rev-vdW-DF2 gives an ordered monolayer of the carboxylic acid C7HF5O2 (R-COOH → RCOO* + H*, R = pentafluorophenyl, H* on a surface anion) on clean anatase TiO$_{2}$(101) surface (3.45 molecules per nm², 2 per cell) an average number of bonds between adsorbate and surface, N$_{b}$ of 1.5 per molecule and a bond length ⟨r(O_mol–Ti_surf)⟩ of 2.05 Å. r²SCAN on r²SCAN+rVV10 geometries gives a W atom (bonded to 6 C) of intact adsorbed W(CO)6 on bare cubic TaN(100), distorted (coverage 0.65 per nm²) (remark: the thin slab distorts; the surface is metastable, as it has a lower form; a lower magnetic state wasn't used) a ground-state Bader charge of W of 1.47 e, a final-state Bader charge of W, including the core-hole charge of 1.13 e and a screening electrons gained by the adsorbate with the core hole (Bader count, which overstates charge transfer) of 0.90. CCSD(T)//ωB97X-D3(BJ) gives the gas-phase dissociative ionization e⁻ + 4-MeOC6H4NH2 → C7H7O (SMILES COc1cc[c]cc1) + NH2⁺ + 2 e⁻ (parent molecule: 4-methoxyaniline) a thermodynamic threshold energy at 0 K of 15.50 eV. HSE06 hybrid DFT gives a $\mathrm{Pd_{i}}$ center in In$_{3}$AlAs$_{4}$ (space group P-43m) (an ordered alloy, with the pure elements as reservoirs) (remark: a lower state may be missing; a hybrid suits this metal reservoir poorly; not checked against measurements) a ΔH$_{f}$ (E$_{F}$ = E$_{VBM}$ + E$_{g}$/2) of 0.44 eV, an equilibrium charge state for a mid-gap Fermi level of 0.00 e, a formation energy at the VBM for charge state +1 of 0.28 eV and a formation energy at the VBM for charge state 0 of 0.44 eV.